yttrium(III) selenide (Y2Se3) in Immm, ISPIN = 1
functional: r²SCAN+rVV10
density ρ: 4.77 g/cm³
crystal binding energy relative to isolated atoms: 5.54 eV atom⁻¹
experiment: Y2Se3 (Fddd): density = 5.13 g/cm³

As2TeS2 in Cc
functional: optB86b-vdW
enthalpy of formation: -0.05 eV atom⁻¹

(100)-oriented Li2Mn2GaTe5 surface in P1
functional: r2SCAN
surface formation energy: 0.34 J/m2

MgMn3CoNi3 in Pmmm
functional: r2SCAN
cell volume per atom: 12.4 Å³/atom